Within GGA-PBE, a (010) film of PtNiSi2 (about 12 Å thick (on the ordered crystal's own axes), with Pd for the outermost Pt) is found to have a work function of 4.4 eV.